DFT results

hydroxylated wurtzite ZnO(0001), with 5.6 bridging OH per nm², surface Zn atom (bonded to 4 O; 1.3 Å below the adsorbate-free surface's top heavy atom; one of 4 alike) beside intact adsorbed C2H4, coverage 0.92 per nm²
functional: HSE06 ΔSCF on r2SCAN+rVV10 geometries
remark: the slab has an unscreened polarization field; the slab's own field lowers the top's lines by roughly 0.2 eV against the substrate's; its calibration, in a metal, may not carry over; a bond of the surface opens
Zn 2p3/2 binding energy (referenced to the vacuum level of the adsorbate-free surface, calibrated to one measured line): 1024.52 eV